DFT results

Ca3Rh(CN)3 in P63/m (temperature: 300) was studied in r2SCAN, where its lattice thermal conductivity along the most conductive direction at room temperature (BTE, r2SCAN) equals 2.54 W/(m·K), its minimum principal component of κ<sub>ph</sub>(300 K) from the BTE at the r²SCAN level equals 1.45 W/(m·K), its ratio of maximum to minimum directional lattice thermal conductivity at room temperature from the Boltzmann transport equation with the r2SCAN functional equals 1.75, its direction-averaged phonon thermal conductivity of the isotopically pure crystal at room temperature from the Boltzmann transport equation with r2SCAN equals 1.82 W/(m·K), its r2SCAN coherence fraction κ<sub>C</sub>/(κ<sub>P</sub> + κ<sub>C</sub>) at room temperature equals 18 % and its τ<sub>4ph</sub>⁻¹/τ<sub>tot</sub>⁻¹ for heat-carrying modes (r2SCAN-BTE, T = 300 K) equals 28 %.

Na<sub>5</sub>CuO<sub>2</sub>S in #123 was studied in HSE06, where its calculated minimum direct band gap equals 3.41 eV.

Within r2SCAN, Y<sub>2</sub>Au<sub>2</sub>In in #127 is found to have a density of 9.74 g/cm3, a formation energy with respect to competing phases of -9 meV per atom, a cohesive energy of 4.41 eV per atom and an electronic DOS g(E<sub>F</sub>) of 0.63 per eV per atom.

Au3TlGe in P4mm was studied in r2SCAN, where its V/N equals 22.5 Å³/atom.

Rh2S in Fm-3m was studied in PBEsol, where its net magnetic moment μ equals 0.00 μ_B/atom.

Cu3Au-type Pt<sub>3</sub>In was studied in r2SCAN, where its net magnetic moment μ equals 0.00 μ_B/atom.

Within r2SCAN, CsLiS in #129 is found to have a calculated minimum direct band gap of 2.94 eV.

CsLiCl<sub>2</sub> in #129 was studied in r2SCAN+rVV10, where its density equals 3.16 g/cm3, its formation energy with respect to competing phases equals 3 meV per atom and its cohesive energy equals 3.49 eV per atom.

Within r2SCAN, PtCuBe<sub>2</sub> in #4 is found to have a density of 10.50 g/cm3, a formation energy with respect to competing phases of 86 meV per atom and an electronic DOS g(E<sub>F</sub>) of 0.32 per eV per atom.

Na<sub>3</sub>Ba<sub>5</sub>Ir in #107 was studied in PBEsol, where its net magnetic moment μ equals 0.00 μ_B/atom.

K<sub>2</sub>TiS<sub>3</sub> in #44 was studied in G₀W₀@r2SCAN, where its G0W0-corrected r2SCAN minimum direct band gap equals 3.03 eV and its r2SCAN-based G0W0 direct–fundamental gap difference equals 0.00 eV.

As measured, InTe (tetragonal, I4/mcm) has a hole mass of 0.26 m_e. InTe in #12 was studied in r2SCAN+rVV10, averaged at 300 K, where its mean hole effective mass m<sub>h</sub>* equals 0.51 mₑ.

Within r2SCAN, static, by perturbation theory, CaGaCl3 in R3c is found to have a powder-averaged static SHG coefficient of 0.50 pm/V and a maximum static SHG coefficient for parallel polarizations of 0.75 pm/V.

Ti<sub>2</sub>CP in #194 was studied in r2SCAN, where its ΔH<sub>f</sub> equals -1.13 eV per atom.

KMnSb in #129 was studied in r2SCAN, where its density equals 4.03 g/cm3, its formation energy with respect to competing phases equals -172 meV per atom and its cohesive energy equals 2.77 eV per atom.

KLaMgCl6 in P3 was studied in r2SCAN+rVV10, where its net magnetic moment μ equals 0.00 μ_B/atom.

Within r2SCAN, CuBe<sub>2</sub>BS<sub>4</sub> in #113 is found to have a V/N of 14.2 Å³/atom.

La2Ni2Br in Ama2 was studied in r2SCAN, where its electrical resistivity at 300 K equals 136.6 micro-ohm cm.

Within r2SCAN, Hf<sub>3</sub>N in #167 is found to have a ΔH<sub>f</sub> of -1.03 eV per atom.

Within r2SCAN, with a core hole, Ra<sub>10</sub>V<sub>6</sub>O<sub>25</sub> in #174 (element: O) is found to have a mean O 1s core-level binding energy from core-hole calculations of 529.30 eV and a largest O 1s core-level shift between any two sites of 3.09 eV.

Li2PdSb in F-43m was studied in r2SCAN, where its density equals 6.30 g/cm3, its formation energy with respect to competing phases equals -18 meV per atom, its cohesive energy equals 3.15 eV per atom and its electronic DOS g(E<sub>F</sub>) equals 0.31 per eV per atom.

ZrNBr in Pmmn was studied in r2SCAN, where its ΔH<sub>f</sub> equals -1.89 eV per atom.

Within HSE06, Ga<sub>7</sub>As<sub>5</sub>Se<sub>2</sub>I<sub>2</sub> in #44 is found to have a calculated minimum direct band gap of 1.61 eV.

MgTi2CdC in P3m1 was studied in PBEsol, where its electrical resistivity at 300 K equals 15.4 micro-ohm cm.